DFT results

* orthorhombic Ca2Ta2O7 (calcium pyrotantalate) [Cmc21], mobile electrons: HSE06 with spin–orbit coupling highest power factor over relaxation time (300 K) 4.4 ×10¹⁰ W/(m K² s), highest power factor over relaxation time (600 K) 9.1 ×10¹⁰ W/(m K² s), highest power factor over relaxation time (900 K) 14 ×10¹⁰ W/(m K² s)
* HfAu [P4/nmm]: PBEsol with spin–orbit coupling phonon-limited resistivity at 300 K 18.0 μΩ cm